LaScGe2O7 (C2) by r2SCAN → Frohlich constant for electrons 2.18, polaronic binding energy of a conduction electron 141 meV, m*$_{pol}$ (electron) 0.78 m_e, average LO phonon energy 63 meV
1T-TiSe$_{2}$ (P$\bar{3}$m1) by r2SCAN with spin–orbit coupling (remark: The undoped crystal's own electrons and holes change the coefficient by 10 μV/K or more up to 10²⁰ per cm³ at 300 K, up to 10²¹ at 600 K and up to 10²¹ at 900 K, and the second set's often at heavier doping and lower temperature too. Those values, of which some even have their sign reversed, hang on the overlap, and on giving electrons and holes the same relaxation time. r2SCAN can close a real gap. HSE06 gives these bands no gap) → intrinsic carrier concentration at room temperature 3.8e+20 cm⁻³, intrinsic carrier concentration at 600 K 4.7e+20 cm⁻³, intrinsic carrier concentration at 900 K 5.9e+20 cm⁻³